At the LDA level, Ti4VMo [Amm2, no. 38] (remark: doubtful: it includes the strain energy of another functional's geometry) shows an energy of mixing from V5Mo and Ti5Mo in the Cmmm structure of 56.18 meV/atom. At the HISS level, Ti3V2Mo [Cmmm, no. 65] (remark: not the ground state; doubtful: the cell and its end members may not have kept one structure) shows an energy of mixing from V5Mo and Ti5Mo in the Cmmm structure of 144.7 meV/atom.